Simulation summary

compound & symmetry & system & method & remark & result \\
\hline
model 3 of a 4H-SiC slab with SiO₂-covered polar surfaces & - & Si atom (bonded to 4 C at 1.78 to 1.93 Å; 1.8 Å from the defect's centre; 1.3 Å into the 4H-SiC from the interface at the C face (000-1) of 4H-SiC) at a C dangling bond (backed by three Si) (charge -1; 0.8 Å into the 4H-SiC from the interface at the C face (000-1) of 4H-SiC) in a stack & DFT-HSE06 & one small model of the interface & ground-state intrinsic atomic orbital (IAO) charge on the silicon atom 1.05 e \\
amorphous form of InGaZnO₄ & - & random atom, pristine & r2SCAN ΔSCF & not checked against measurements; a learned potential made the glass & mean O 1s core-level binding-energy shift over the 7 sites bonded to 1 In, 1 Ga and 2 Zn (relative to the O mean in the defect-free film) 0.03 eV; mean Zn 2p binding energy of 16 sites minus that of all Zn atoms in the defect-free film -0.09 eV; minimum ΔEB(Zn 2p) over 16 sites, referenced to the mean for Zn in the defect-free film -0.52 eV; XPS binding-energy shift of Zn 2p from the zinc average in the defect-free film (highest value among 16 sites) 0.63 eV; Zn 2p binding energy shift scatter (1σ, 16 sites) 0.32 eV; avg. ΔBE(Zn 2p) (10 sites bonded to 4 O, vs. mean Zn BE of the defect-free film) -0.08 eV \\
amorphous In-Ga-Zn oxide (In:Ga:Zn = 1:2:1) & - & O atom (of those within 4 Å) whose 1s level changes most at an O vacancy (charge +2) & r2SCAN with half a core hole & such values missed their lab check; a learned potential made the glass; some sites include a lasting rearrangement of the glass & 16-site average of the O K-shell photoabsorption threshold Eth (0.25 Mb crossing, 1 eV smearing, calibrated to the experimental ZnO peak position) 532.10 eV; onset energy E_onset of the O K absorption edge at 0.25 Mb (smallest of 16 site values, 1 eV broadening, calibrated against the measured ZnO peak) 530.82 eV; oxygen K-edge X-ray absorption threshold, highest of 16 sites, taken where the cross section reaches 0.25 Mb with 1 eV broadening and calibration against the measured peak of ZnO 533.00 eV; O K-edge NEXAFS onset scatter (1σ, N = 16 sites) 0.58 eV; O K-edge XAS centroid (528–548 eV, 1 eV broadening, calibrated to the measured ZnO peak, averaged over 16 sites) 538.88 eV; min E_centroid across 16 sites for O K-edge XAS (528–548 eV, 1 eV broadening, calibrated on the measured ZnO peak) 538.29 eV \\
*SiCl₃OH → *SiCl₃ + *OH on the Si-terminated (110) facet of Mo₅Si₃ & - & - & r2SCAN+rVV10//rev-vdW-DF2 & the same calculation in rev-vdW-DF2 missed its lab check; the saddle is mainly another motion than the bond's breaking & barrier height from the adsorbed reactant to the transition state 0.71 eV; apparent activation energy relative to the gas-phase reactant 0.20 eV \\
Ga adatom on a free-standing 1T-PtSe₂ monolayer containing a single top-layer Se vacancy & - & at the energy maximum along the penetration reaction coordinate & r2SCAN+rVV10 & - & distortion energy of the sheet 2.21 eV \\
ZrN & Fm-3m & Mo migration by the vacancy mechanism, on Zr's site, paired with a vacancy of Zr & PBEsol on r2SCAN geometries & the same calculation in r2SCAN missed its lab check & activation energy of diffusion at a fixed vacancy concentration 3.94 eV \\
SiO₂-capped Si₀.₇₅Ge₀.₂₅(110) pseudomorphically strained to silicon & - & Si atom (bonded to 1 H at 1.47 Å, 2 O at 1.62 to 1.63 Å and 1 Si at 2.33 Å; 1.4 Å into the amorphous SiO2 from the interface) in a stack & PBEsol ΔSCF on HSE06 geometries & atoms' shifts narrowly missed their lab check; one small model of the interface; the frozen core made Si's shifts 12% too large in test molecules; includes this model's interface dipole & ΔBE(Si 2p) vs. the Si₀.₇₅Ge₀.₂₅ interior mean 1.72 eV; initial-state component of the silicon 2p chemical shift from the mean peak position inside the Si₀.₇₅Ge₀.₂₅ 0.51 eV; final-state contribution to the Si 2p core-level shift relative to the mean line inside the Si₀.₇₅Ge₀.₂₅ 1.21 eV \\
bare (110)-oriented GaAs surface & - & recoil ejection of As from the surface, outermost As atom with 3 As-Ga bonds to the surface, 7.916 eV recoil along the outward surface normal, 1.35 nm² cell, 0 K, single trajectory & r2SCAN molecular dynamics & - & out-of-plane kinetic energy of the arsenic atom at 152.2 fs 0.41 eV; out-of-plane kinetic energy of the arsenic atom at 206.05 fs 0.23 eV \\
GaN, layered hexagonal, buckling suppressed by constraint, Sc dopant on 41.7% of cation sites & - & epitaxially strained to the (0001) plane of the wurtzite phase at +3% biaxial strain, single Ga₂₈Sc₂₀N₄₈ SQS & DFT-r2SCAN & the same calculation in HSE06 missed its lab check & computed energy band gap (counting any defect levels) 2.10 eV \\
gas-phase electron-impact dissociative ionization BH₂(SiH₃) + e⁻ → SiH₃⁺ + BH₂ + 2e⁻ & - & - & B2GP-PLYP-D3(BJ)//ωB97X-D3(BJ) & not checked against measurements & thermodynamic threshold energy at 0 K 11.59 eV \\
amorphous In-Zn oxide (In:Zn = 5:1) & - & In atom (bonded to 4 O; 2.86 Å from the defect) at interstitial H (charge -1; as H on metal; nearest metals Zn at 1.6 Å, In at 1.9 Å, In at 2.9 Å, Zn at 3.1 Å and In at 3.5 Å) & LAK on r2SCAN geometries & such values missed their lab check, which had only other elements; a learned potential made the glass; usually not the lowest form at this charge; the sign means little, as η is near 1 & ¹¹⁵In nuclear quadrupole coupling constant (C_Q) -165 MHz \\
surface decomposition of SiBrI* to SiI* + Br* on the Si termination of TaSi₂(101̄2) & - & - & rev-vdW-DF2 & this method missed its lab check & barrier height from the adsorbed reactant to the transition state 0.19 eV \\
polar orthorhombic (Pca21) ZrO₂ with Ce on 6.25% of the cation sites & - & ε_biax = +3%, (111) film, one Zr₃₀Ce₂O₆₄ SQS, monodomain, axes: 1 long, 3 along P (P = 0 in fluorite) & r2SCAN+rVV10 & not checked against measurements & elastic tensor component C44 69 GPa; elastic tensor component C55 32 GPa; elastic tensor component C66 75 GPa \\
adsorption system of WO₂Cl₂ on hydroxylated Al₂O₃(0001) (α phase), 15.3 bridging OH nm^-2 & - & not dissociated, surface concentration 0.73E14 cm-2 & r2SCAN+rVV10 & a bond of the surface opens & sum of the net atomic Bader charges over the adsorbate -0.18 e; adsorption-induced vacuum level shift 1.21 eV \\
clean (110)-oriented InAs surface & - & surface In atom (bonded to 3 As; 0.7 Å below the surface's top heavy atom; one of 6 alike) & HSE06 ΔSCF on r2SCAN+rVV10 geometries & - & EB(In 3d5/2) − EB(substrate In 3d5/2) 0.34 eV \\
PtAl & P2₁3, cubic & V_Pt-V_Al divacancy & DFT-r2SCAN & this method missed its lab check on diffusion in compounds; a lower path may exist & migration energy ΔEm 1.21 eV; activation energy for diffusion (formation + migration), stoichiometric crystal at 300 °C 4.11 eV \\